Computed values

Zr3O3N2 (Cmc21, no. 36) / DFT-r2SCAN / mean Zr Bader volume 11.0 Å³ / mean O Bader volume 15.3 Å³ / mean N Bader volume 17.9 Å³